Crystal, Symmetry, Theory, Remark, Electron effective mass [m_0]
YScS3, "C2/m, No. 12", optPBE-vdW, doubtful, 0.80
Pb2AlTaO6, "Fm-3m, No. 225", r2SCAN meta-GGA, -, 0.28